DFT results

When the point defect Nbᵢ⁰ in Nb₂AlC MAX phase (#194) (32-atom cell, from the pure elements) is calculated with PET-OMat-S (machine-learned potential), the E_f is 2.49 eV.
We ran r²SCAN on the point defect Al_Rh⁰ in IrRhAl₂ (#123) (32-atom cell) and found that its average nearest-neighbor outward relaxation at the defect site is 0.055 angstrom and its largest displacement magnitude among host-lattice atoms is 0.055 angstrom.
We ran PBE on ilmenite-type cadmium metastannate(11-20) (8.2 Å film) and found that its calculated band gap is 1.23 eV. Measurements on bulk CdSnO3 (ilmenite, R-3) find a band gap of 3.07 eV.
When Ba₂TiNbO₆ (#123) is calculated with r²SCAN, the electronic DOS in a window of about ±0.4 eV centered on the Fermi energy is 0.225 states/eV per atom.
We ran PBEsol on the (100) surface of Ba4Sr (I4/m) (16.2 Å film) and found that its mean distance to the closest neighbouring atom is 4.143 angstrom, its film thickness (nucleus to nucleus) is 15.00 angstrom and its shortest interatomic distance is 4.087 angstrom.
When the point defect V_Cd⁰ in CdHg₃Se₄ (#111) (under -0.5% of biaxial strain in the (001) plane, 32-atom cell, from the pure elements) is calculated with PET-MAD-S 1.6 (machine-learned potential), the E_f is 2.76 eV.
When Cs2Rb2WSeO6 (P3) is calculated with LDA, the D_calc is 4.887 g/cm3, the mean distance to the closest neighbouring atom is 2.134 angstrom, the lattice parameter a is 6.404 angstrom, the unit-cell parameter c is 7.611 angstrom, the average nearest-neighbor distance around Cs (CN = 6) is 3.064 angstrom and the average nearest-neighbor distance around Rb (CN = 6) is 2.899 angstrom.
We ran RPBE on body-centered cubic tantalum metal(110) (9.3 Å film) (remark: doubtful: it includes the strain energy of another functional's geometry) and found that its specific surface energy is 2.28 J/m^2. Experimentally, Ta (bcc, Im-3m) has a mean surface energy of 2.8 J/m².
We ran HSE03 on a 2D form of ScNbP₂Br₂ (#6) (1 layer) and found that its calculated band gap is 1.56 eV.
We ran LDA on the point defect As_Sb⁰ (site 2 of 4) in InGaAlSb₂As (#6) (24-atom cell) and found that its calculated highest occupied to lowest unoccupied eigenvalue gap is 0.104 eV.
When HfZrGe2Si2N8 (Pm) is calculated with PBEsol, the harmonic average of the effective mass of holes over crystal directions is 1.496 m₀.
We ran LDA on titania-II(010) (10.9 Å film) and found that its specific surface energy is 1.26 J/m^2. In the lab, TiO2 (rutile, P42/mnm) shows a mean surface energy of 2.2 J/m² (surface enthalpy).
When a 2D form of tetragonal stannous oxide (2 layers) is calculated with PBE+D3(BJ), the ionization energy is 4.54 eV. When SnO (P4/nmm) is measured, the ionisation energy is 4.65 eV (film, p-type, measured in air, photoelectron spectroscopy in air).
We ran r²SCAN on Hf₃CN₂(001) (#71) (9.6 Å film) and found that its specific surface energy is 2.75 J/m^2.
When the point defect Ga_Mg in MgZnSiGeO₆ (#146) (1 in 4) is calculated with PBE, the lattice parameter a is 4.935 angstrom, the unit-cell parameter c is 14.01 angstrom, the average nearest-neighbor distance at the 6-coordinate dopant site is 2.162 angstrom and the lattice volume change on a per-atom basis is 1.788 %.
We ran r²SCAN on Pt₂Pd₄GeSi₂(110) (#38) (5.2 Å film) and found that its workfunction is 4.71 eV.